According to r²SCAN, the (001) surface plane of Ni4InSn6 intermetallic (space group I-42m) (14.1 Å film) has a mean distance to the nearest neighbour of 2.600 Å, a distance between the film's outermost nuclei of 13.58 Å and a shortest distance between two atoms of 2.451 Å.